formula, case, functional, remark, result
gas-phase reaction InH2(SiH3) → InH + SiH4, -, CCSD(T)//PBE0-D3(BJ), not checked against measurements, one-step activation enthalpy at 298 K 135.9 kJ mol⁻¹
gas-phase reaction TiCl4 + C6H5OH → Ti(OC6H5)Cl3 + HCl, "second reactant: a molecular model of a phenolic hydroxyl; surface modeled: an oxidised carbon mask, or a resist", PW6B95-D3(BJ)//ωB97X-D3(BJ), not checked against measurements, activation enthalpy at 298 K relative to the separated reactants on the singlet surface 33.2 kJ mol⁻¹
gas-phase reaction CoCp2 + NH3 → CoCp(NH2) + CpH, -, r²SCAN-D4//PBE0-D3(BJ), not checked against measurements; the saddle lies below the separated products; a ground state's spin is unsure; the products need a change of spin; the barrier from the reactants' complex may be much higher, "ΔH‡ (298 K), one step, relative to separated reactants 114.4 kJ mol⁻¹"
gas-phase reaction Hf(CH3O)(MeCp)2(CH3) + C6H5OH → Hf(OC6H5)(CH3O)(MeCp)(CH3) + MeCpH, "second reactant: a molecular model of a phenolic hydroxyl; surface modeled: an oxidised carbon mask, or a resist; MeCpH: 1-methylcyclopentadiene", PW6B95-D3(BJ)//ωB97X-D3(BJ), "not checked against measurements; part of the path wasn't followed, so the barrier may be higher", activation enthalpy at 298 K relative to the separated reactants on the singlet surface 60.8 kJ mol⁻¹
bimolecular gas-phase exchange Nb(CH3O)5 + Si2H6 → NbH(CH3O)4 + CH3OSiH2SiH3, -, r²SCAN-D4//ωB97X-D3(BJ), not checked against measurements; the saddle lies below the separated products, activation enthalpy at 298 K relative to the separated reactants on the singlet surface 24.9 kJ mol⁻¹
gas-phase reaction GeH3Br → GeH2 + HBr, -, r²SCAN-D4//ωB97M-V, not checked against measurements; the saddle lies below the separated products, one-step activation enthalpy at 298 K 194.9 kJ mol⁻¹
the gas-phase reaction Al(CH2CHCH2)(C2H5)2 → AlH(CH2CHCH2)(C2H5) + C2H4, -, r²SCAN+rVV10//PBE0-D3(BJ), "the same calculation in ωB97M-V missed its lab check on main-group barriers; a bond opens before this saddle, over an unknown barrier", "ΔH‡(298 K), single step 127.4 kJ mol⁻¹"
gas-phase reaction Si(iBu)(OMe)3 → SiH(OMe)3 + Me2C=CH2, -, ωB97M-V//PBE0-D3(BJ), not checked against measurements, one-step activation enthalpy at 298 K 300.6 kJ mol⁻¹; single-step Gibbs free energy barrier at 298 K and 1 bar 307 kJ mol⁻¹; single-step Gibbs free energy barrier at 500 K and 1 bar 309 kJ mol⁻¹; single-step Gibbs free energy barrier at 700 K and 1 bar 310 kJ mol⁻¹
gas-phase reaction WF6 + H2O → WF5(OH) + HF, -, ωB97M-V//PBE0-D3(BJ), not checked against measurements; the barrier from the reactants' complex may be much higher, "ΔH‡ (298 K), one step, relative to separated reactants 68.8 kJ mol⁻¹; single-step activation free energy from separated reactants at 298 K and 1 bar 111 kJ mol⁻¹; single-step activation free energy from separated reactants at 500 K and 1 bar 141 kJ mol⁻¹; single-step activation free energy from separated reactants at 700 K and 1 bar 170 kJ mol⁻¹"
the gas-phase reaction Mg(dmap)2 + H2O → Mg(OH)(dmap) + Hdmap, dmap: 1-dimethylamino-2-propoxo, ωB97M(2)//PBE0-D3(BJ), not checked against measurements; the saddle lies below the separated products; the reactants first form a complex; the barrier from the reactants' complex may be much higher, "ΔH‡ (298 K), one step, relative to separated reactants -70.3 kJ mol⁻¹"
gas-phase reaction SiH3N(C(CH3)(NCH(CH3)2))(CH(CH3)2) → HiPr-amd + SiH2, "HiPr-amd: N,N'-diisopropylacetamidine", CCSD(T)//PBE0-D3(BJ), the same calculation in ωB97M-V missed its lab check on main-group barriers; the saddle lies below the separated products, "ΔH‡(298 K), single step 144.7 kJ mol⁻¹"
gas-phase reaction SbH2(SH) → SbH + H2S, -, CCSD(T)//PBE0-D3(BJ), not checked against measurements; the products need a change of spin, one-step activation enthalpy at 298 K 168.6 kJ mol⁻¹
the gas-phase reaction Al(iPr-amd)Cl2 → Al(CH3)Cl2 + CH3CH(CH3)NCNCH(CH3)CH3, "iPr-amd: N,N'-diisopropylacetamidinate", optB88-vdW//PBE0-D3(BJ), "the same calculation in ωB97M-V missed its lab check on main-group barriers; the saddle lies below the separated products; a bond opens before this saddle, over an unknown barrier", "ΔH‡(298 K), single step 226.2 kJ mol⁻¹"
gas-phase ligand exchange Ru(C2H5)Cp(CO)2 + AlH3 → RuHCp(CO)2 + AlH2(C2H5), -, ωB97M-V//ωB97X-D3(BJ), not checked against measurements, activation enthalpy at 298 K relative to the separated reactants on the singlet surface 95.8 kJ mol⁻¹
gas-phase ligand exchange SiH3N(CH3)2 + AlH(CH3)2 → SiH4 + Al(N(CH3)2)(CH3)2, -, PBE0-D3(BJ)//ωB97X-D3(BJ), not checked against measurements; the saddle lies below the separated products, activation enthalpy at 298 K relative to the separated reactants on the singlet surface -55.4 kJ mol⁻¹
gas-phase reaction Si(NEt2)(OMe)3 → Si(NHEt)(OMe)3 + C2H4, -, ωB97M(2)//PBE0-D3(BJ), not checked against measurements, one-step activation enthalpy at 298 K 287.0 kJ mol⁻¹